{"compound": "Al₂CoNi₃", "space_group": "P4mm, #99", "system": "aluminum-site gallium (next to 4 Co and 4 Ni), 1 of 8 replaced", "method": "DFT-LDA", "density of states within about 0.4 eV of the Fermi energy [states/eV per atom]": 1.183, "maximum local spin moment [μB]": 0.000}